transition-state theory on optB88-vdW//r2SCAN+rVV10 (no better than guessing on published processes) predicts that the initial uptake of tricarbonyl(trimethylenemethane)ruthenium after the inhibitor aniline (100 Pa; a layer with a one-molecule gap in each cell wherever it stays) on bare Ru(0001) versus dried amorphous SiO2, with strained, exposed Si and 1.4 free OH per nm² (precursor at 10 Pa) (remark: r2SCAN+rVV10 missed its lab check on sticking probabilities; first steps on ideal surfaces, not a film's selectivity; one patch of a glass that a learned potential made; the slab has a lower form; this approach missed its lab check on selectivity; uptake on Ru(0001) may be too high) has a log10 of the uptake rate on Ru(0001) over that on dried SiO2 (150 °C) of 8.2 and a log10 of the uptake rate on Ru(0001) over that on dried SiO2 (250 °C) of 8.4.